| crystal | system | theory | remark | energy relative to adsorbed H [eV] |
|---|---|---|---|---|
| subsurface interstitial H under the stepped Rh(211) surface | the most weakly bound atom of an adsorbed layer of 15.5 H atoms/nm² (11 per cell), with the others left on the surface, most stable site 2.15 to 4.3 Å deep | BEEF-vdW on rescaled rev-vdW-DF2 geometries | the same calculation in rev-vdW-DF2 missed its lab check on pure metals | 0.58 |
| interstitially dissolved H in the subsurface region of TiSi(210) terminated by Si and Ti | axes b < c < a, the most weakly bound atom of an adsorbed layer of 10.3 H atoms/nm² (10 per cell), with the others left on the surface, most stable site 2.15 to 4.3 Å deep | BEEF-vdW on rescaled rev-vdW-DF2 geometries | the same calculation in rev-vdW-DF2 missed its lab check on pure metals | 0.22 |
| Sc-terminated ScSi(010) with subsurface interstitial H | axes c < a < b, the most weakly bound atom of an adsorbed layer of 10.3 H atoms/nm² (6 per cell), with the others left on the surface, most stable site 2.15 to 4.3 Å deep | rev-vdW-DF2 | this method missed its lab check on pure metals | -0.10 |
| subsurface interstitial H under the Cu(100) surface | the most weakly bound atom of an adsorbed layer of 15.4 H atoms/nm² (9 per cell), with the others left on the surface, most stable site 2.15 to 4.3 Å deep | r2SCAN+rVV10 on rescaled rev-vdW-DF2 geometries | the same calculation in rev-vdW-DF2 missed its lab check on pure metals; metastable, as a structure with another adatom moved lies lower | 0.35 |